Calculated properties

TM predicts that a sheet of trigonal hafnium tin sulfide Hf2SnS6 [P-31m] (2 layers thick) has an ionization potential (IP) of 6.7 eV.